Calculated properties

Crystal, Case, Theory, Remark, Result
reduced-density amorphous InGaZnO₄ (ρ = 5.24 g cm⁻³), "Ga atom (neighbours O at 1.84, 1.85 and 1.95 Å; H at 1.57 Å; nearest metal Ga at 3.10 Å; 1.57 Å from the defect) at an O vacancy holding one H (charge +1; as H on metal; the missing O was bonded to 2 Ga and 1 Zn; nearest metals Ga at 1.9 Å, Zn at 2.7 Å, Ga at 3.1 Å, Zn at 3.2 Å and Ga at 3.3 Å)", r²SCAN ΔSCF, "not checked against measurements; a learned potential made the glass; without the cell's charged background, about 0.2 eV higher per unit of positive charge", ΔBE(Ga 2p) relative to the Ga mean in the defect-free film -0.32 eV
amorphous HfO₂ on an amorphous InGa₃Zn₂O₈ substrate, Ga atom (bonded to 5 O at 1.83 to 2.11 Å; 2.2 Å from the defect's centre; 2.5 Å into the amorphous InGa3Zn2O8 from the interface) at an O vacancy (charge +2; 2.5 Å into the amorphous InGa3Zn2O8 from the interface) in a stack, HSE06 ΔSCF, atoms' shifts narrowly missed their lab check; one small model of the interface; includes a wider rearrangement of the stack, Ga 2p CLS vs. the same atom with the defect absent 0.85 eV
Ga₂O₃ in the amorphous state, "Ga atom (with a share of the trapped electrons; neighbours O at 1.94, 1.96, 2.00 and 2.28 Å; nearest metal Ga at 2.54 Å; 1.53 Å from the defect) at an O vacancy (charge 0; the missing O was bonded to 3 Ga; nearest metals Ga at 1.5 Å, Ga at 1.7 Å, Ga at 2.0 Å, Ga at 2.8 Å and Ga at 3.1 Å)", LAK ΔSCF on r²SCAN geometries, not checked against measurements; a learned potential made the glass, ΔBE(Ga 2p) relative to the Ga mean in the defect-free film -0.36 eV
amorphous InGaZnO_x (In/Ga/Zn molar ratio 1/2/1), "Ga atom (with a share of the trapped electrons; neighbours O at 1.90, 1.90 and 1.95 Å; nearest metal In at 2.60 Å; 2.38 Å from the defect) at interstitial H (charge -1; as a hydroxyl; nearest metals Ga at 2.4 Å, In at 2.5 Å, Ga at 2.8 Å, Ga at 2.9 Å and In at 3.0 Å)", LAK ΔSCF on r²SCAN geometries, "not checked against measurements; a learned potential made the glass; it may ionize in a larger cell; metals trap two of the electrons, and in HSE06 such forms are almost never as stable as charge +1; includes a lasting rearrangement of the glass; without the cell's charged background, about 0.2 eV higher per unit of positive charge", ΔBE(Ga 2p) relative to the Ga mean in the defect-free film -0.99 eV
amorphous InGaZnO_x (In/Ga/Zn molar ratio 2/2/1), "Ga atom (neighbours O at 1.86, 1.88, 1.89, 2.02 and 2.08 Å; nearest metal Ga at 3.03 Å; 2.83 Å from the defect) at interstitial H (charge +1; as a hydroxyl; nearest metals Ga at 2.5 Å, In at 2.7 Å, Ga at 2.8 Å, Zn at 2.8 Å and In at 2.9 Å)", HSE06 ΔSCF on r²SCAN geometries, "not checked against measurements; a learned potential made the glass; without the cell's charged background, about 0.2 eV higher per unit of positive charge", ΔBE(Ga 2p) relative to the Ga mean in the defect-free film 0.67 eV
(0001) GaN capped with Al₂O₃, Ga atom (bonded to 3 N at 1.99 to 2.03 Å and 1 Al at 2.69 Å; 1.6 Å from the defect's centre; 0.7 Å into the GaN from the interface at the Ga face (0001) of GaN) at an O vacancy (charge 0; 0.8 Å into the amorphous Al2O3 from the interface at the Ga face (0001) of GaN) in a stack, HSE06 ΔSCF, atoms' shifts narrowly missed their lab check; one small model of the interface; the glass has partly ordered, Ga 2p CLS vs. the same atom with the defect absent -0.49 eV
amorphous InGaZnO_x (In/Ga/Zn molar ratio 1/4/1), "Ga atom (with a share of the trapped electrons; neighbours O at 1.84, 1.86 and 1.92 Å; nearest metal In at 2.59 Å; 2.91 Å from the defect) at an O vacancy holding one H (charge -1; as H on metal; the missing O was bonded to 3 Ga; nearest metals Ga at 1.8 Å, Ga at 2.0 Å, Ga at 2.3 Å, In at 2.8 Å and Ga at 2.9 Å)", LAK ΔSCF on r²SCAN geometries, "not checked against measurements; a learned potential made the glass; metals trap two of the electrons, and in HSE06 such forms are almost never as stable as charge +1; includes a lasting rearrangement of the glass; without the cell's charged background, about 0.2 eV higher per unit of positive charge", ΔBE(Ga 2p) relative to the Ga mean in the defect-free film -0.42 eV
gallium nitride, "Al_Ga-Hᵢ, charge +1, atom: Ga with 4 N at 1.88 to 2.43 Å and 1 H at 1.92 Å, 1.9 Å from the defect", PBEsol ΔSCF on r²SCAN geometries, "such values missed their lab check, which had only other elements", Ga 2p core-electron binding energy shift (ΔCEBE) relative to the pristine lattice 1.13 eV